DFT results

* Cu2PtNiAl4 [Fmm2]: r²SCAN+rVV10 volume 12.9 Å^3/atom
* NiCoTi$_{2}$Si$_{2}$ [R3m, rhombohedral], +2% isotropic strain within the (0001) plane: HSE06 calculated band gap 0.00 eV